Calculated properties

At the RPBE//r2SCAN+rVV10 level, the ligand transfer O* + POCl3 → O-POCl2* + Cl*, which hands Cl to a top Mg atom (originally bonded to 5 O) on bare MgO(100) surface (surface area of 1.41 nm² per cell) (remark: not checked against measurements; a lower path may exist) shows an activation barrier relative to the initial state of 0.53 eV, a transition-state energy vs. reactants at infinite separation of 0.72 eV, a reverse barrier of 1.24 eV and an Ea,overall (largest rise from any state to a later one) of 0.72 eV.